compound  symmetry  system  measured  functional  result
monoclinic SnBeAsP (10-1) surface  Cc  -  -  r2SCAN+rVV10  surface energy 1.10 J/m^2
monoclinic Ag3Te2  C2/m  -  -  r²SCAN  cell volume per atom 26.0 A^3/atom
monoclinic Be2MgTe3  Cc  -  -  Boltzmann equation in r2SCAN+rVV10  proportion of κL due to wave-like phonon tunnelling at room temperature (Boltzmann equation, r2SCAN) 0.72 %; r2SCAN Boltzmann-transport lattice thermal conductivity anisotropy (highest/lowest direction) at room temperature 1.09; κ_lat along the lowest-conductivity axis (T = 300 K, BTE, r²SCAN) 14.66 W/m·K; average relative linewidth ⟨Γ/ω⟩ at room temperature from the r2SCAN phonon Boltzmann equation 0.53 %; average κ_lat (r2SCAN+vdW, 300 K) 15.5 W/m·K
rhombohedral CuGeAsS  R3m  -  -  r²SCAN  theoretical density 5.04 g/cm^3; energy relative to the most stable decomposition products -18 meV atom⁻¹; atomization energy per atom 3.66 eV atom⁻¹; DOS at the Fermi level 0.03 per eV per atom
orthorhombic ZnCu2SiTeS3  Pmn2_1  -  -  r²SCAN  maximum directional lattice thermal conductivity at room temperature from the Boltzmann transport equation with r2SCAN 6.92 W/m·K
tetragonal BiAgOTe  P4/nmm  -  -  a fit to the RPA's screening (on r2SCAN's bands)  reciprocal screening length 1.28 Å⁻¹
inverse spinel SnZn2O4  Imma  -  -  HSE06  largest principal value of the lattice thermal conductivity tensor at room temperature (HSE06, phonon BTE) 14.26 W/m·K
rhombohedral HgMgTeSe  R3m  temperature: 300  -  Boltzmann equation in PET-MAD, on a structure that the potential relaxed and DFT didn't  directionally averaged lattice contribution to the thermal conductivity at room temperature (MLFF + BTE) 2.07 W/m·K; BTE-calculated κ_latt in the direction of easiest heat flow at room temperature (ML interatomic potential) 2.29 W/m·K; min. principal κL (300 K, BTE, MLIP) 1.65 W/m·K; max/min LTC anisotropy at room temperature (MLIP-BTE) 1.39; κL,avg (300 K, isotopically pure, BTE, MLIP) 2.11 W/m·K; phonon ⟨Γ/ω⟩ at room temperature (MLIP, BTE) 5.46 %
orthorhombic GaScN2  Pmc2_1  -  -  HSE06  heat of formation -1.12 eV atom⁻¹
rhombohedral BeZn3S4 (11-20) surface  R3m  -  -  r2SCAN+rVV10  surface energy 0.63 J/m^2
cubic perovskite CeBaO3 (210) surface  -  -  -  r²SCAN  surface energy 0.90 J/m^2
orthorhombic Cu2SiS3  Cmc2_1  -  thermal conductivity = 2.3 W/(m K) (high-temperature allotrope, polycrystal, 298 K)  Boltzmann equation in r2SCAN  proportion of κL due to wave-like phonon tunnelling at room temperature (Boltzmann equation, r2SCAN) 1.91 %; r2SCAN Boltzmann-transport lattice thermal conductivity anisotropy (highest/lowest direction) at room temperature 1.09; κ_lat along the lowest-conductivity axis (T = 300 K, BTE, r²SCAN) 5.81 W/m·K; average relative linewidth ⟨Γ/ω⟩ at room temperature from the r2SCAN phonon Boltzmann equation 2.98 %; Tr(κL)/3 (r2SCAN, T = 300 K) 5.98 W/m·K